Simulation summary

crystal & space group & method & theoretical direct band gap [eV] \\
\hline
O4 Sn1 Zr1 & P2/c & HSE06 hybrid DFT & 5.42 \\